an N vacancy near the interface of SiO2 on Si3N4 (model 2), 2.2 Å into the amorphous Si3N4 from interface 2, at a site bonded to 3 Si by TASK (remark: one site in one model; a metastable level in HSE06; not converged with the cell's size; the same calculation in HSE06 missed its lab check) -> transition level above valence band of amorphous Si3N4 (+3/+2) 2.01 eV